Computed values

With OFR2, we obtain for the Au-In compound Au3In (Pmmn) a density of states within about 0.2 eV of the Fermi level of 0.308 states/eV per atom.

With r2SCAN, we obtain for a (11-20) slab of KScSe2 (potassium scandium selenide) (R-3m) (5.9 Å film) an ionization energy of 4.49 eV.

With HSE12s+SOC, we obtain for Ca2MgAsSb (100) (Cmc2_1) (8.8 Å film) an ionization energy of 3.94 eV.

With rVV10, we obtain for a 2D sheet of Ta2NbMo2S10 (tantalum niobium molybdenum sulfide) (Cm) (2 layers) a work function of 6.04 eV.

Calculations on the Ca-Mg-Rh compound CaMg4Rh (Pmma) with HSE06 yield a density of states within about 0.4 eV of the Fermi level of 0.444 states/eV per atom.

With r2SCAN, we obtain for a substitutional Pd impurity at the Au site in W-Pt-Au compound WPt6Au (P4/mmm) (1 in 4) a density of states within about 0.4 eV of the Fermi level of 0.718 states/eV per atom.

With r2SCAN, we obtain for a neutral La-on-Na antisite defect (site 1 of 2) in Na2LaSbTe4 (P2/m) (32-atom cell) a mean outward shift of the defect site's first shell of neighbours of -0.109 Å and a largest shift of a host atom of 0.192 Å.

Calculations on the Rh-Pt-Ni compound RhPtNi2 (P4mm) with PBEsol yield a lowest optical phonon at the zone centre (negative if imaginary) of 117.5 cm⁻¹.